Crystal  Case  Functional  Remark  Result
regular near-interface Si–Si bond in SiO2/Si0.75Ge0.25(001) (Si0.75Ge0.25 pseudomorphic to Si)  1.5 Å into the Si0.75Ge0.25 from interface 1, total charge 0, reaction: Si-Si + H2 → Si-H + H-Si  RPBE + transition-state theory with a kT/h prefactor  one path at one site in one model; not checked against measurements  log10 of the zero-point-energy-corrected forward reaction frequency in Hz (s⁻¹) at 125 °C 1.4; log10 of the zero-point-energy-corrected forward reaction frequency in Hz (s⁻¹) at 400 °C 6.3; decadic logarithm of the ZPVE-corrected rate constant of the reverse reaction in s⁻¹ at 125 °C -1.2; decadic logarithm of the ZPVE-corrected rate constant of the reverse reaction in s⁻¹ at 400 °C 4.8
the gas-phase protolysis Ir(cod)Cp + HCOOH → Ir(HCOO)(cod) + CpH  cod: 1,5-cyclooctadiene  ωB97X-D3(BJ)  -  reaction entropy change ΔS at 298 K and a pressure of 1 bar 4.1 J/(mol K); ΔZPE_rxn -3.4 kJ mol⁻¹
pristine Ta(110) surface  reaction TiCl3* → TiCl2* + Cl* (further dissociation; following TiCl4 → TiCl3* + Cl*; the grafted Ti is bonded to four Ta of the surface), 1.23 nm² simulation cell  r2SCAN+rVV10  not checked against measurements  energy barrier measured from the start of the path 0.00 eV; reverse activation energy 0.07 eV; ΔE‡_overall, largest rise from any state to a subsequent one 0.00 eV
clean MgO(100)  band of the umbrella of CH3 bonded to Si (2 modes per cell) at the reacting site after the step SiMe3(NMe2) → SiMe3* + NMe2*, slab model with a cell area of 1.4 nm²  HSE06-D3(BJ)  not checked against measurements; the product may have lower forms  IR intensity per cell with the field normal to the surface 16 km/mol